| Formula | System | Method | Remark | O 1s BE shift (ref. O bound to H and O in H$_{2}$O$_{2}$ gas) [eV] | Initial-state part of the O 1s shift (relative to O bonded to H and O in gaseous H2O2) [eV] | Final-state (screening) part of the O 1s shift (relative to O bonded to H and O in gaseous H2O2) [eV] |
|---|---|---|---|---|---|---|
| Si(100)-(2×1) slab with one OH at the same end of every dimer in a row and one H at the opposite end | O atom (in OH; bonded to H, and to Si of the surface; accepting an H bond from O) of reacted H2O2 (split into 2 × OH (on Si)), surface coverage 0.85 nm⁻² | r2SCAN ΔSCF on r2SCAN+rVV10 geometries | not checked against measurements; other products may be lower | -3.62 | -1.26 | -2.36 |